First-principles data

compound, space group, system, theory, remark, result
Al7BN8, Cm, "point defect Ag_B, ordered alloy, at the chemical-potential limit that minimizes the defect formation energy, μ_Ag = 0 eV and μ_B = -1.72 eV referenced to the elements", r²SCAN with HSE06 band edges, the host itself is unstable; the chemical potentials are unsure; not converged with the cell's size; the defect may not keep this charge in a larger cell; not checked against measurements, "formation energy (charge +2, Fermi level at VBM) 2.90 eV"
AlInP2, P-4m2, "point defect Cu_In, under the most favourable growth conditions for the dopant, Δμ_Cu = -0.08 eV and Δμ_In = -0.54 eV relative to the elemental phases", r²SCAN with HSE06 band edges + a polaron self-interaction correction, not checked against measurements, "formation energy (charge -1, Fermi level at VBM) 2.30 eV; formation energy with the Fermi level at midgap 1.17 eV"
trigonal lithium niobate, -, "point defect B_Nb, under the most favourable growth conditions for the dopant, Δμ_B = -4.92 eV and Δμ_Nb = -7.57 eV relative to the elemental phases", r²SCAN with HSE06 band edges, not checked against measurements, "formation energy (charge +4, Fermi level at VBM) -2.69 eV; formation energy (charge +3, Fermi level at VBM) -2.09 eV; formation energy (charge +2, Fermi level at VBM) 0.29 eV; formation energy (charge +1, Fermi level at VBM) 1.93 eV; formation energy (charge 0, Fermi level at VBM) 4.43 eV; formation energy (charge -2, Fermi level at VBM) 7.44 eV"
Al3GaP4, P-43m, "point defect Mo_Ga, ordered alloy, at the chemical-potential limit that minimizes the defect formation energy, μ_Mo = -0.47 eV and μ_Ga = -0.1 eV referenced to the elements", r²SCAN with HSE06 band edges, an unsure finite-size correction; not checked against measurements, "formation energy (charge +3, Fermi level at VBM) 2.31 eV"
ZrO2, Pca21, "Re on Zr's site, in the growth that favours it most, with chemical potentials relative to the elements of 0 eV for Re and -6.26 eV for Zr", r²SCAN with HSE06 band edges, an unsure finite-size correction; not checked against measurements, "formation energy (charge -5, Fermi level at VBM) 24.32 eV"
sphalerite zinc telluride, -, "point defect Ca_Zn, under the most favourable growth conditions for the dopant, Δμ_Ca = -2.76 eV and Δμ_Zn = 0 eV relative to the elemental phases", r²SCAN+rVV10 with HSE06 band edges, not checked against measurements, "formation energy (charge 0, Fermi level at VBM) 1.44 eV; formation energy with the Fermi level at midgap 1.44 eV"
Al3YN4, Cm, "point defect Ag_Y, ordered alloy, at the chemical-potential limit that minimizes the defect formation energy, μ_Ag = 0 eV and μ_Y = -2.89 eV referenced to the elements", r²SCAN with HSE06 band edges, the host itself is unstable; the chemical potentials are unsure; not checked against measurements, "formation energy (charge +2, Fermi level at VBM) 1.52 eV; formation energy (charge +1, Fermi level at VBM) 2.44 eV; formation energy (charge 0, Fermi level at VBM) 3.29 eV; formation energy (charge -1, Fermi level at VBM) 4.94 eV; formation energy (charge -2, Fermi level at VBM) 7.29 eV; formation energy with the Fermi level at midgap 3.09 eV"
CdI2-type hafnium disulfide, -, "point defect Pt_i, at the chemical-potential limit giving the lowest formation energy, Δμ(Pt) = -0.26 eV (elemental reference)", r²SCAN+rVV10 with HSE06 band edges, a lower state may be missing; not checked against measurements, "formation energy (charge +2, Fermi level at VBM) -0.23 eV; formation energy (charge +1, Fermi level at VBM) 0.58 eV; formation energy (charge 0, Fermi level at VBM) 1.08 eV; formation energy with the Fermi level at midgap 1.08 eV"
ZnMgO2, Pmc21, "point defect Pt_Zn, ordered alloy, at the chemical-potential limit that minimizes the defect formation energy, μ_Pt = 0 eV and μ_Zn = -2.13 eV referenced to the elements", r²SCAN with HSE06 band edges, the host itself is unstable; the chemical potentials are unsure; an unsure finite-size correction; not checked against measurements, "formation energy (charge +3, Fermi level at VBM) 0.00 eV; formation energy (charge +2, Fermi level at VBM) -0.34 eV"
ZrSiO4, I41/amd, "Zn on Si's site, in the growth that favours it most, with chemical potentials relative to the elements of -2.18 eV for Zn and -7.11 eV for Si", r²SCAN with HSE06 band edges + a polaron self-interaction correction, not checked against measurements, "formation energy (charge -1, Fermi level at VBM) 5.83 eV"
zincblende indium antimonide, F-43m, "point defect Nb_In, under the most favourable growth conditions for the dopant, Δμ_Nb = -0.46 eV and Δμ_In = -0.12 eV relative to the elemental phases", r²SCAN+rVV10 with HSE06 band edges, an unsure finite-size correction; a lower state may be missing; not checked against measurements, "formation energy (charge +1, Fermi level at VBM) 2.20 eV"
GaAlSb2, P-4m2, "N on Sb's site, an ordered alloy, in the growth that favours it most, with chemical potentials relative to the elements of -2.87 eV for N and 0 eV for Sb", r²SCAN+rVV10 with HSE06 band edges, the defect may not keep this charge in a larger cell; an unsure finite-size correction; not checked against measurements, "formation energy (charge -3, Fermi level at VBM) 7.89 eV"
AlIn3As4, P-43m, "point defect I_As, ordered alloy, at the chemical-potential limit that minimizes the defect formation energy, μ_I = -1.06 eV and μ_As = -0.72 eV referenced to the elements", r²SCAN+rVV10 with HSE06 band edges, not converged with the cell's size; not checked against measurements, "formation energy (charge +2, Fermi level at VBM) -0.05 eV; formation energy with the Fermi level at midgap 0.99 eV"
Al2SbAs, P-4m2, "point defect Sn_As, ordered alloy, at the chemical-potential limit that minimizes the defect formation energy, μ_Sn = 0 eV and μ_As = -1.22 eV referenced to the elements", r²SCAN+rVV10 with HSE06 band edges, not converged with the cell's size; not checked against measurements, "formation energy (charge +1, Fermi level at VBM) 1.03 eV"
luzonite AlGa3As4, P-43m, "point defect Ca_Al, ordered alloy, elemental reference states for all atomic chemical potentials", DFT-HSE06, not converged with the cell's size; not checked against measurements, "formation energy (charge 0, Fermi level at VBM) 1.53 eV"
greenockite (cadmium sulfide), -, "point defect Pt_i, at the chemical-potential limit giving the lowest formation energy, Δμ(Pt) = -0.14 eV (elemental reference)", r²SCAN+rVV10 with HSE06 band edges, a lower state may be missing; not checked against measurements, "formation energy (charge +2, Fermi level at VBM) 0.60 eV; formation energy (charge +1, Fermi level at VBM) 1.11 eV; formation energy (charge 0, Fermi level at VBM) 1.98 eV; formation energy with the Fermi level at midgap 1.98 eV"
rhombohedral lanthanum aluminate, R-3c, "point defect Sr_La, under the most favourable growth conditions for the dopant, Δμ_Sr = -4.93 eV and Δμ_La = -7.76 eV relative to the elemental phases", r²SCAN with HSE06 band edges, not checked against measurements, "formation energy (charge +1, Fermi level at VBM) 1.35 eV; formation energy (charge -1, Fermi level at VBM) 1.76 eV; formation energy with the Fermi level at midgap -0.90 eV"
Ge4Se3S, P-1, "point defect Rh_Ge, ordered alloy, 2i site coordinated by 1 S and 2 Se, average bond length 2.53 Å, elemental reservoirs", DFT-HSE06, a hybrid suits this metal reservoir poorly; not checked against measurements, "formation energy (charge +1, Fermi level at VBM) -0.40 eV; formation energy (charge -2, Fermi level at VBM) 1.91 eV; formation energy (charge -3, Fermi level at VBM) 3.16 eV"
rhombohedral yttrium oxyfluoride, -, "point defect Pt_Y, μ_i = μ_i(pure element) for every species", DFT-HSE06, a hybrid suits this metal reservoir poorly; not checked against measurements, "formation energy (charge -1, Fermi level at VBM) 12.85 eV; formation energy (charge -3, Fermi level at VBM) 22.12 eV"
alpha-quartz germanium dioxide, -, "point defect P_O, Δμ_P = 0 eV, Δμ_O = 0 eV, relative to the elemental phases", r²SCAN with HSE06 band edges, not checked against measurements, "formation energy (charge +2, Fermi level at VBM) -0.23 eV"
cubic boron arsenide, F-43m, "point defect Ir_B, under the most favourable growth conditions for the dopant, Δμ_Ir = -1.97 eV and Δμ_B = -0.24 eV relative to the elemental phases", r²SCAN with HSE06 band edges, not checked against measurements, "formation energy (charge +2, Fermi level at VBM) 3.79 eV; formation energy (charge +1, Fermi level at VBM) 3.94 eV; formation energy (charge 0, Fermi level at VBM) 4.75 eV; formation energy (charge -1, Fermi level at VBM) 6.29 eV; formation energy (charge -2, Fermi level at VBM) 8.66 eV; formation energy with the Fermi level at midgap 4.75 eV"
Al3InP4, P-43m, "point defect Na_In, ordered alloy, at the chemical-potential limit that minimizes the defect formation energy, μ_Na = -0.73 eV and μ_In = -0.47 eV referenced to the elements", r²SCAN with HSE06 band edges, not checked against measurements, "formation energy (charge +1, Fermi level at VBM) 2.73 eV; formation energy (charge 0, Fermi level at VBM) 3.10 eV; formation energy (charge -1, Fermi level at VBM) 3.91 eV; formation energy (charge -2, Fermi level at VBM) 5.06 eV; formation energy with the Fermi level at midgap 2.66 eV"
tetragonal lead titanate, -, "point defect C_O, 2c site, 2 titanium neighbours, average distance 1.97 Å, chemical potentials fixed at the pure-element values", DFT-HSE06, an unsure finite-size correction; not checked against measurements, "formation energy (charge +6, Fermi level at VBM) -2.93 eV"
Al4Sb3As, P-43m, "point defect Cr_i, ordered alloy, under the most favorable growth conditions for the defect, Δμ_Cr = -0.13 eV relative to the elemental phase", r²SCAN+rVV10 with HSE06 band edges, a lower state may be missing; not checked against measurements, "formation energy (charge +2, Fermi level at VBM) 0.48 eV; formation energy (charge +1, Fermi level at VBM) 0.72 eV; formation energy with the Fermi level at midgap 1.43 eV"
B3 aluminum phosphide, -, "point defect Mn_Al, under the most favourable growth conditions for the dopant, Δμ_Mn = -0.71 eV and Δμ_Al = -0.98 eV relative to the elemental phases", r²SCAN with HSE06 band edges, the defect may not keep this charge in a larger cell; not checked against measurements, "formation energy (charge -2, Fermi level at VBM) 5.43 eV"
Aurivillius-phase strontium bismuth tantalate, Cmc21, "point defect Li_Sr, μ_i = μ_i(pure element) for every species", DFT-HSE06, not checked against measurements, "formation energy (charge -1, Fermi level at VBM) 5.58 eV"
orthorhombic germanium selenide, -, "point defect Si_Se, under the most favourable growth conditions for the dopant, Δμ_Si = -0.61 eV and Δμ_Se = -0.45 eV relative to the elemental phases", r²SCAN+rVV10 with HSE06 band edges, not checked against measurements, "formation energy (charge +2, Fermi level at VBM) 2.40 eV; formation energy (charge +1, Fermi level at VBM) 2.70 eV"
BiSbTe3, P2/m, "point defect Ga_Bi, ordered alloy, at the chemical-potential limit that minimizes the defect formation energy, μ_Ga = -0.62 eV and μ_Bi = -0.34 eV referenced to the elements", r²SCAN+rVV10 with HSE06 band edges, an unsure finite-size correction; not checked against measurements, "formation energy (charge 0, Fermi level at VBM) 0.62 eV; formation energy with the Fermi level at midgap 0.62 eV"
β-molybdenum disilicide, -, "point defect Au_i, at the chemical-potential limit giving the lowest formation energy, Δμ(Au) = 0 eV (elemental reference)", r²SCAN with HSE06 band edges, an unsure finite-size correction; a lower state may be missing; not checked against measurements, "formation energy (charge +1, Fermi level at VBM) 6.27 eV; formation energy (charge -1, Fermi level at VBM) 7.19 eV; formation energy with the Fermi level at midgap 6.54 eV"
zircon-type hafnium silicate, -, "point defect Pt_Si, under the most favourable growth conditions for the dopant, Δμ_Pt = 0 eV and Δμ_Si = -7.1 eV relative to the elemental phases", r²SCAN with HSE06 band edges, an unsure finite-size correction; not checked against measurements, "formation energy (charge -4, Fermi level at VBM) 21.59 eV"
MgZn3Se4, P-43m, "W on Mg's site, an ordered alloy, in the growth that favours it most, with chemical potentials relative to the elements of 0 eV for W and -2.03 eV for Mg", r²SCAN with HSE06 band edges, the defect may not keep this charge in a larger cell; an unsure finite-size correction; not checked against measurements, "formation energy (charge +4, Fermi level at VBM) 0.56 eV"
2H-molybdenum diselenide, -, "point defect C_i, at the chemical-potential limit giving the lowest formation energy, Δμ(C) = 0 eV (elemental reference)", r²SCAN+rVV10 with HSE06 band edges, not converged with the cell's size; a lower state may be missing; not checked against measurements, "formation energy (charge +1, Fermi level at VBM) 3.55 eV"